Computed values

Pd₄Ag₃Au (No. 166) was studied in SevenNet-l3i5 (machine-learned potential), where its Debye temperature derived from elastic moduli equals 248.0 K.